## Cl8 Fe2 Po1 (space group C2/m)
r2SCAN+U+rVV10 results
calculated band gap Eg: 2.01 eV